Calculated properties

HSE12s run on trigonal TaWSSe3 (space group P3m1) finished: theoretical E_gap = 0.00 eV
DFT (r2SCAN) run on trigonal Ba3NbSn2O9 (space group P-3m1) finished: lowest zone-centre optic mode frequency (negative when imaginary) = -73.14 cm-1
optB86b-vdW+U run on ErPtBi (space group F-43m) finished: magnetic moment per atom = 1.01 Bohr magnetons per atom
DFT-LDA run on wurtz-stannite MgCu2SiSe4, +2.25% shear strain between [010] and [100] finished: theoretical lowest direct band-gap energy E_dir = 0.765 eV
DFT (r2SCAN) run on rhombohedral NiMoF6 (space group R-3) finished: theoretical E_gap = 0.58 eV
DFT (PBEsol) run on tetragonal BaHgIn3 (space group I-4m2) finished: atomic volume = 28.6 Å³ per atom
MACE-MPA-0 (machine-learned potential) run on orthorhombic Zn2ScNO2 (space group Cmc21) finished: bulk elastic modulus = 111 GPa
DFT (r2SCAN) run on LaIr2 (space group Fd-3m), on the lattice of NdIr2 finished: lowest zone-centre optic mode frequency (negative when imaginary) = 56.31 cm-1
PET-OMat-S (machine-learned potential) run on monoclinic K3Pr2YS6 (space group C2/m) finished: speed of sound (shear waves, polycrystal) = 2.730 km s⁻¹, θD from elastic constants = 297.1 K
DFT-LDA run on orthorhombic Na4Be4AsP3 (space group Imm2) finished: ΔHf = -0.45 eV per atom
WC run on cubic La6Al2O (space group Fm-3m), -0.75% uniaxial strain along [110] finished: mean density of states in a window of roughly ±0.2 eV centred on EF = 1.048 states/eV per atom
hybrid DFT (HSE06) run on monoclinic La2Hf2O7 (space group C2/m) finished: atomic volume = 18.0 Å³ per atom